Calculated properties

bare Mo(110), surface Mo atom (bonded to 10 Mo, and to C and Al of the adsorbate; 0.1 Å above the adsorbate-free surface's top heavy atom) beside reacted AlEt3 (split into C4H10Al (on Mo) and C2H5 (on Mo)), coverage 0.89 per nm²
functional: r²SCAN ΔSCF on r²SCAN+rVV10 geometries
remark: its lab check passed, but had no case like this; other products may be lower
Mo 3d5/2 BE (vs. E$_F$, one-point calibration to experiment): 227.80 eV
Mo 3d5/2 BE shift from the substrate signal: -0.10 eV
initial-state contribution to the Mo 3d5/2 core-level shift relative to the substrate peak: 0.01 eV
final-state relaxation term in BE(Mo 3d5/2) − BE(substrate Mo 3d5/2): -0.11 eV